According to r2SCAN, Co3Si5 (P-6m2, no. 187) has an E_f of -0.24 eV/atom.